- H-terminated Si(110), reaction SiCl4(g) + H* → SiCl3* + HCl(g) (exchange with a surface group; the two bonds swap partners) at a surface Si atom, surface supercell of 1.25 nm²: rev-vdW-DF2//r²SCAN+rVV10 (remark: not checked against measurements) precursor-state adsorption energy before reaction (negative = bound) -0.30 eV, E_rxn (separated products vs. separated reactants) 0.64 eV, product-complex energy relative to the separated reactants (products adsorbed, not yet desorbed) 0.44 eV, ΔE_des of the gaseous product 0.20 eV
- α-cristobalite SiO2(101) with 4.9 NH2/nm², reaction N-H* + HfCl4 → N-HfCl3* + HCl (first ligand exchange), surface supercell of 1.63 nm²: ωB97M-V//r²SCAN+rVV10 (remark: not checked against measurements; the surface is metastable, as it has a lower form) precursor-state adsorption energy before reaction (negative = bound) -1.85 eV, E_rxn (separated products vs. separated reactants) -0.44 eV, product-complex energy relative to the separated reactants (products adsorbed, not yet desorbed) -0.71 eV, ΔE_des of the gaseous product 0.28 eV